Within v2-sregTM, YbMnIn5 [P4/mmm, tetragonal] (remark: doubtful) is found to have a spin polarization near the Fermi level of -22.98 %.
Within SG4, In2Al4P3Sb3 [P3m1] (-3% biaxial strain in the (0001) plane, other dimensions held) is found to have a ΔE vs. the undeformed cell of 21.20 meV atom⁻¹ and an average of the two in-plane principal stresses (tension taken as positive) of -4.665 GPa.
SrPd2Si2 [P4/nmm, tetragonal] was studied in PBEsol, where its DOS near EF (about ±0.2 eV) equals 0.462 states/eV per atom, its Voigt–Reuss–Hill shear modulus equals 40.30 GPa, its Young's modulus (Voigt–Reuss–Hill average) equals 107.4 GPa, its elastic modulus C11 equals 166.4 GPa, its elastic modulus C12 equals 59.78 GPa and its elastic modulus C13 equals 89.56 GPa.
Measurements on unstrained Nb2O5 (orthorhombic, Pbam) find a band gap of 3.5 eV. Within HSE06, N-Nb2O5 ((001) in-plane biaxial strain of -3.6%, no out-of-plane cell relaxation) is found to have a calculated minimum direct band gap of 3.716 eV, a ΔE vs. the undeformed cell of 49.72 meV atom⁻¹ and an average of the two in-plane principal stresses (tension taken as positive) of -15.47 GPa.
MoCo7 [P-6m2] was studied in optB86b-vdW, where its magnetic moment per atom equals 0.8 μ_B/atom.
Within r2SCAN, BaPtCdGa2 [I-4m2, tetragonal] is found to have a formation energy per atom of -0.5 eV per atom.
Zn2Sb2O7 [C2/m, monoclinic] (uniaxially strained by +2.4% along [001], zero transverse strain) was studied in AK13, where its electron band mass equals 0.37 m0.
C9H11NO3 [P1, triclinic] was studied in GW (G0W0@r2SCAN), where its calculated band gap equals 6.0 eV.
ZnInPSe [R3m] was studied in r2SCAN (remark: without LO-TO splitting), where its highest Γ-point phonon frequency equals 332 1/cm.
Sr6IrO [P-31m] (on the lattice of Ba6IrO) was studied in r2SCAN (remark: doubtful: the average over energy may be far from the value at the Fermi level itself, and can even change the other way), where its DOS near EF (about ±0.2 eV) equals 0.662 states/eV per atom.
SnSeO [P3_1, trigonal] was studied in PET-MAD-S 1.6 (machine-learned potential), where its elastic modulus C44 equals 17.42 GPa, its isotropic Poisson ratio (VRH) equals 0.275, its longitudinal wave speed cL in a polycrystal equals 2.877 km s⁻¹, its speed of sound (shear waves, polycrystal) equals 1.604 km s⁻¹ and its θD from the mean sound velocity equals 181.2 K.
CoGaAl2 [Cmcm, orthorhombic] was studied in PET-OMat-S (machine-learned potential) (remark: without LO-TO splitting), where its highest Γ-point phonon frequency equals 395 1/cm.
Within SevenNet-0 (machine-learned potential), CsBe4As3 [P4/mmm, tetragonal] is found to have a V/N of 19 Å³/atom.
MnCu4ZnInGa [P4/mmm, tetragonal] was studied in LDA, where its DOS near EF (about ±0.2 eV) equals 0.377 states/eV per atom, its spin polarization near the Fermi level equals -18.22 % and its largest on-site spin moment equals 3.061 μB.
MnFe4Co2Pd [I4/mmm, tetragonal] was studied in HSE06, where its DOS near EF (about ±0.2 eV) equals 0.369 states/eV per atom, its spin polarization near the Fermi level equals -21.39 % and its largest on-site spin moment equals 3.723 μB.
MnFe2Co4Ni2 [P3m1, trigonal] was studied in PBEsol (remark: doubtful), where its formation energy per atom equals 0.0 eV per atom.
Within HISS, CrBiS2 [R-3m, rhombohedral] is found to have a calculated band gap of 0.0 eV.
Sr3Ag2Zn2Sb4 [P-3m1, trigonal] was studied in SOGGA, where its minimum optical phonon frequency ω_min at the Γ point (imaginary modes negative) equals 23.79 1/cm.
Within PET-OMat-S (machine-learned potential), Ni2AuCuIn2 [P-6m2, hexagonal] (remark: without LO-TO splitting) is found to have a highest Γ-point phonon frequency of 209 1/cm.
Within r2SCAN+D3(BJ), TeCl4 [I4_1/amd, tetragonal] (remark: doubtful: two programs disagree under rev-vdW-DF2) is found to have an electron band mass of 1.33 m0.
Within PBEsol+SOC, CsKReBr6 [F-43m, cubic] (remark: not the ground state; doubtful) is found to have an electron band mass of 1.65 m0.
ordered Ga0.5Al0.5Te [I4/mcm, tetragonal] was studied in LDA, where its formation energy per atom equals -0.3 eV per atom.
Within rev-vdW-DF2, WMoS2Se2 [P3m1] is found to have a V/N of 19 Å³/atom.
Ta5Nb4 [I4/mmm, tetragonal] was studied in OFR2 (remark: doubtful: it includes the strain energy of another functional's geometry), where its formation energy per atom equals 0.0 eV per atom.